{"formula": "Os2Ge3", "sg": "#116", "xc": "LDA", "computed band gap [eV]": 0.8}